a-InGaZnO4 (low density, 5.24 g/cc), In atom (neighbours O at 2.05, 2.07, 2.11, 2.15 and 2.17 Å; nearest metal Zn at 3.05 Å; 3.72 Å from the defect) at interstitial H (charge 0; as H on metal; nearest metals Zn at 1.8 Å, In at 2.7 Å, In at 3.0 Å, Zn at 3.4 Å and Zn at 3.5 Å)
functional: r²SCAN
remark: a learned potential made the glass; this form is never the stable one in HSE06
net s spin on the atom (in its PAW sphere): -0.001 electrons
net p spin on the atom (in its PAW sphere): -0.001 electrons
net d spin on the atom (in its PAW sphere): 0.001 electrons